Compound & Space group & Case & Functional & Remark & Conduction band minimum below the vacuum level [eV] \\
\hline
Pb2SeTe & Pmn21 & (010) surface, 12.6 Å film & HSEsol & doubtful: the cell's symmetry or starting geometry may have kept it from a lower structure & 3.7 \\
CuTa2O6 & P-1 & (100) surface, 7.3 Å film & HSEsol & not the ground state & 4.3 \\
strontium lead sulfide (Sr$_4$PbS$_5$) & I4/mmm, tetragonal & (100) surface, 4.2 Å film & HSE & - & 2.0 \\
TiCl3 & C2/c & sheet, 1 layer & r2SCAN+D3(BJ) & - & 5.1 \\